Calculated properties

Q: What does PBE give for Ta$_2$Se$_5$ in Cmmm?
A: The volume per atom is 28.7 Å³/atom.

Q: What does LDA give for SnGeS$_2$ in Pmn2$_1$ (P = 4 GPa)?
A: The computed lowest direct band-gap energy E$_{dir}$ is 0.876 eV.

Q: What does PBEsol give for RuTiLa$_2$O$_6$ in P4/mmm (P = 6 GPa)?
A: The volume per atom is 11.7 Å³/atom.

Q: What does HSE06@PBE give for hafnium dioxide (HfO$_2$) in P4$_2$/nmc (uniaxially strained by -1.2% along [001])?
A: The computed E$_{gap}$ is 6.40 eV.
Experimentally, unstrained HfO2 (phase not stated) has a band gap of 5.8 eV (approximate value).